{"compound": "ZnIn₂Te₃S", "space_group": "P1", "method": "r2SCAN and r2SCAN+rVV10", "largest Pockels coefficient [pm/V]": 7.66, "largest n3r [pm/V]": 182, "largest n3r over the permittivity along the field [pm/V]": 15.8}
{"compound": "SrS₃ (strontium trisulfide)", "space_group": "P-42₁m", "method": "DFT-r2SCAN", "largest Pockels coefficient [pm/V]": 0.99, "largest n3r [pm/V]": 13.4, "largest n3r over the permittivity along the field [pm/V]": 1.05}
{"compound": "BaGeO₃ (barium germanate)", "space_group": "P2₁2₁2₁", "method": "DFT-r2SCAN", "largest Pockels coefficient [pm/V]": 0.98, "largest n3r [pm/V]": 5.28, "largest n3r over the permittivity along the field [pm/V]": 0.45}
{"compound": "CaSc₂ZrO₆", "space_group": "R3", "method": "DFT-r2SCAN", "largest Pockels coefficient [pm/V]": 3.05, "largest n3r [pm/V]": 26.3, "largest n3r over the permittivity along the field [pm/V]": 1.51}
{"compound": "ordered GaAs₀.₂₅P₀.₇₅", "space_group": "P-43m", "method": "DFT-r2SCAN", "largest Pockels coefficient [pm/V]": 1.80, "largest n3r [pm/V]": 55.5, "largest n3r over the permittivity along the field [pm/V]": 4.69, "refractive index": 3.134}
{"compound": "Zn3GaAlSe6", "space_group": "R3", "method": "DFT-r2SCAN", "largest Pockels coefficient [pm/V]": 3.51, "largest n3r [pm/V]": 54.6, "largest n3r over the permittivity along the field [pm/V]": 5.64}
{"compound": "Ag₂BiAlS₄", "space_group": "Pmn2₁", "method": "DFT-r2SCAN", "largest Pockels coefficient [pm/V]": 5.51, "largest n3r [pm/V]": 111, "largest n3r over the permittivity along the field [pm/V]": 6.13}
{"compound": "CdAlSbSe", "space_group": "R3m", "method": "r2SCAN and r2SCAN+rVV10", "largest Pockels coefficient [pm/V]": 4.85, "largest n3r [pm/V]": 113, "largest n3r over the permittivity along the field [pm/V]": 10.5}